Calculated properties

formula, case, method, remark, segregation energy from a substitutional site in bulk Al (negative if bound) (most stable site) [eV]
Mg solute atom at the [11̄0]-axis Σ11 symmetric tilt CSL boundary on the (113) plane of fcc Al, one solute per 0.93 nm² of boundary area, DFT-PBEsol, the same calculation in r2SCAN missed its lab check, -0.12